Calculated properties

[PBEsol] AlZr (space group P3̄m1) (remark: doubtful): room-temperature resistivity = 54.1 uOhm cm; vs measured: AlZr (Cmcm): resistivity = 105 μΩ cm (293 K)
[r2SCAN] Ba₂CoAl (space group R3m): cell volume per atom = 36.2 A^3/atom
[HSE06] Mg₃ScAg₄ (space group P4/mmm) (remark: without LO-TO splitting): highest optical phonon frequency at Γ = 239 cm-1
[PBEsol] W₂TaVC₂ (space group Cm): room-temperature resistivity = 22.3 uOhm cm
[HSE06] BaCo₂SbAs (space group I4mm) (remark: doubtful: the cells may be in different spin or electronic states, so their differences needn't come from the stated change): softest optical mode frequency at q = 0 (negative if unstable) = 93.14 cm-1
[PBEsol] BeZn₂S₂Te (space group Imm2): enthalpy of formation = -0.66 eV per atom
[HSE06] CuInSb (space group P4/nmm): calculated energy band gap = 0.00 eV
[PBEsol] Lu₂Sn (space group P6₃/mmc): C33 = 134.7 GPa, C44 = 33.98 GPa, Drude plasma energy ħω_p averaged over directions = 4.003 eV, unscreened plasma energy in the basal plane = 3.257 eV, Drude ħω_p (c-axis component) = 5.181 eV, directionally averaged resistivity–mean free path product = 11.23 10⁻¹⁶ Ω m²